First-principles data

[r2SCAN+rVV10] perovskite-phase SrTiO3 with Nd occupying 6 of the Sr sites and Al occupying 6 of the Ti sites in 8 formula units, one quasi-random cell, stress-free, space group Amm2 (remark: not checked against measurements; 4f levels left out): O weight at the valence band maximum (VBM) = 0.95, fraction of Ti character at the bottom of the conduction band = 0.83, fraction of O character at the bottom of the conduction band = 0.14
[r2SCAN+rVV10] superlattice of alternating (001) layers of perovskite BaTiO3 and BaSnO3, 1 and 1 cation planes in turn, stress-free, space group Amm2 (remark: not checked against measurements): O weight at the valence band maximum (VBM) = 0.99, fraction of Sn character at the bottom of the conduction band = 0.41, fraction of O character at the bottom of the conduction band = 0.30, fraction of Ti character at the bottom of the conduction band = 0.29